{"formula": "non-crystalline In–Ga–Zn oxide with [In]:[Ga]:[Zn] = 1:1:2", "case": "In atom (neighbours O at 2.16, 2.19, 2.21, 2.21, 2.25 and 2.31 Å; nearest metal Zn at 3.04 Å; 4.95 Å from the defect) at an O vacancy holding one H (charge 0; as H on metal; the missing O was bonded to 1 In and 3 Zn; nearest metals Zn at 1.7 Å, In at 1.9 Å, Zn at 2.1 Å, Zn at 2.6 Å and Zn at 3.5 Å)", "xc": "HSE06 on r2SCAN geometries", "remark": "not checked against measurements; a learned potential made the glass; it may ionize in a larger cell; this method's Ga and In couplings were 30 to 70% too small in two measured radicals; the isotropic part lacks core polarization; this form is never the stable one in HSE06", "isotropic hyperfine interaction with the indium-115 nucleus [MHz]": 147, "A_min(¹¹⁵In) (hyperfine principal value of smallest magnitude) [MHz]": 144, "¹¹⁵In A-tensor principal value (middle by absolute value) [MHz]": 144, "principal hyperfine parameter Aii of ¹¹⁵In (largest in magnitude) [MHz]": 154}
{"formula": "non-crystalline In–Ga–Zn oxide with [In]:[Ga]:[Zn] = 3:1:1", "case": "In atom (neighbours O at 2.11, 2.16, 2.17, 2.17, 2.22 and 2.35 Å; nearest metal Zn at 2.95 Å; 3.39 Å from the defect) at an O vacancy holding one H (charge 0; as H on metal; the missing O was bonded to 3 In and 1 Ga; nearest metals Ga at 1.6 Å, In at 2.3 Å, In at 2.5 Å, In at 3.6 Å and Ga at 3.8 Å)", "xc": "HSE06 on r2SCAN geometries", "remark": "not checked against measurements; a learned potential made the glass; it may ionize in a larger cell; this method's Ga and In couplings were 30 to 70% too small in two measured radicals; the isotropic part lacks core polarization; this form is never the stable one in HSE06", "isotropic hyperfine interaction with the indium-115 nucleus [MHz]": 99.0, "A_min(¹¹⁵In) (hyperfine principal value of smallest magnitude) [MHz]": 94.0, "¹¹⁵In A-tensor principal value (middle by absolute value) [MHz]": 94.0, "principal hyperfine parameter Aii of ¹¹⁵In (largest in magnitude) [MHz]": 109}